DFT results

With DFT (r2SCAN), we obtain for the tungsten aluminum carbide W2AlC (P63/mmc) a density of states within about 0.2 eV of the Fermi energy of 0.599 states/eV per atom.